First-principles data

monoclinic VPtSe4 (space group C2/m) by r2SCAN+rVV10 → electronic density of states near the Fermi level (within about 0.2 eV) 0.420 states/eV per atom, spin polarization near EF 59.33 %, largest local spin magnetic moment μ_spin 1.535 Bohr magnetons
triclinic C30H15IN9 (space group P1) by DFT (LDA) → largest local spin magnetic moment μ_spin 0.000 Bohr magnetons
monoclinic InGeSb (space group Cm), on the lattice of InSnSb by DFT-PBEsol → electronic density of states near the Fermi level (within about 0.4 eV) 0.497 states/eV per atom
trigonal ScTa6Nb2 (space group P-3m1) by DFT-r2SCAN → volumetric mass density 13.07 g/cc, mean nearest-neighbour (NN) spacing 2.812 Å, length of lattice vector a 4.704 Å, c lattice constant 8.726 Å, mean distance between the scandium site and the 8 closest atoms 2.955 Å
orthorhombic HfSc2Pt2Ag3 (space group Amm2), at 20 GPa by DFT-HSE06 → average volume per atom 16.7 Å3/atom
Cr2Rh2CoNi (space group Pm) by MS2 → calculated band gap 0.00 eV
BeHg3S4 (space group P-43m), at 1 GPa by rSCAN → average volume per atom 22.2 Å3/atom
tetragonal Rb2TiWN4 (space group I-4) by DFT-PBEsol → average volume per atom 18.3 Å3/atom